Simulation summary

RhO(hfac) adsorbed on Rh(211), hfac: hexafluoroacetylacetonate by rev-vdW-DF2 => minimum Rh-Rh bond length between adsorbate and surface 2.60 Å, shortest interfacial O–Rh bond, adsorbate O to surface Rh 1.98 Å, shortest interfacial C–Rh bond, adsorbate C to surface Rh 2.12 Å, r$_{max}$(Rh–O), adsorbate-internal bonds 2.02 Å, r$_{max}$(O–C), adsorbate-internal bonds 1.38 Å, longest intra-adsorbate C-C bond length 1.54 Å